Simulation summary

We ran HSE06+D3 on chalcopyrite CdSiAs2 (space group I-42d, tetragonal) and found that its ΔE_f is -0.15 eV/atom. When CdSiAs2 (I-42d) is measured, the formation enthalpy is -74.5 kJ/mol.